{"formula": "Si–N bond cleavage by aqueous HF₂⁻ in the silicon nitride cluster model Si(NH₂)₂(OH)-NHSiH₃", "case": "microsolvated by 3 extra waters, 1 mol/L etchant, associative route", "xc": "ωB97M-V/SMD//B3LYP-D4", "remark": "this method missed its lab check; the change with temperature is unreliable; probably overstates the barrier, as another protonated group would leave first; ωB97M-V's Si-N barriers are far below those from measured etch rates", "Gibbs energy barrier at 80 °C (largest rise from the reactants or any minimum reached first) [kJ/mol]": 83.1, "log10 of the Eyring rate per bond in s⁻¹ (80 °C, 1 mol/L of etchant)": 0.6}